Computed values

PBEsol+D3 gives In$_{4}$GaB$_{3}$Al$_{2}$Sb$_{10}$ [C2] (remark: doubtful: it includes the strain energy of another functional's geometry) a mixing enthalpy with respect to C2221 In$_{2}$Ga$_{2}$AlSb$_{5}$ and C2221 In$_{2}$B$_{2}$AlSb$_{5}$ of -16.33 meV/atom.